DFT results

phonons alone in r2SCAN, at 300 K gives the titanium gallium carbide Ti4GaC2 [Cmcm, No. 63] a mean free path of conduction electrons at room temperature with the r2SCAN meta-GGA of 5.1 nm. r2SCAN gives the tungsten nickel phosphide W2NiP3 [C2/m, No. 12] a width of the hyperbolic energy window of 0.00 eV, a chroma in the L*a*b* color space of 3, a CIE 1976 lightness (L*) of 76.5, a CIELAB a* of -1, a color coordinate b* of 3 and a minimum principal-axis plasma energy ħω_p,min of 2.33 eV. r2SCAN gives the scandium sulfide Sc2S3 [Fddd, No. 70] (temperature: 300) a lattice thermal conductivity along the most conductive direction at room temperature (BTE, r2SCAN) of 5.49 W/m-K, an isotopically pure average lattice thermal conductivity at room temperature (r2SCAN, BTE) of 5.33 W/m-K, a Γ_4ph/Γ_total of heat-carrying phonons (r2SCAN, 300 K) of 3.61 %, a r2SCAN BTE mean free path Λ50 at 50% thermal conductivity accumulation at room temperature of 60.0 nm, a phononic thermal conductivity κph parallel to the crystallographic a axis at room temperature from the BTE at the r2SCAN level of 5.33 W/m-K and a component of the lattice thermal conductivity tensor along b at room temperature (DFT-r2SCAN, BTE) of 5.49 W/m-K. r2SCAN predicts that the scandium hafnium nitride Sc2HfN3 [Immm, No. 71] has a heat of formation of -2.17 eV atom⁻¹. Slack's formula on r2SCAN's elastic constants gives Ag2CdGeTe2S2 [C2] a lattice thermal conductivity at room temperature from the Slack model of 0.8 W/m-K. r2SCAN+U predicts that pyrochlore V2Lu2O7 [Fd-3m, No. 227] has an elastic modulus (E) of 263 GPa. r2SCAN gives the ordered Ta0.5Nb0.5O2 (010) surface [C2/m, No. 12] a surface energy per unit area of 1.12 J m-2. AMSET without the carriers' screening of phonons (r2SCAN's bands fitted to HSE06's, with spin-orbit coupling) predicts that the calcium tin telluride Ca3SnTe4 [R-3m, No. 166] (temperature: 600, bands: hse06, carriers: holes, doping: 19) has a hole mobility at 600 K (AMSET) of 7 cm²/(V s), a hole drift mobility along the second-best axis at T = 600 K from AMSET of 6 cm²/(V s), a relative contribution of polar optical phonons to hole scattering in the pure crystal at 600 K of 100 %, a Fröhlich scattering rate for holes in the pristine material at 600 K of 354.9 per ps, a μp from AMSET at 600 K and 10¹⁹ holes/cm³ of 7 cm²/(V s) and an AMSET electrical conductivity at 600 K for a hole concentration of 10¹⁹ cm⁻³ of 10 S/cm.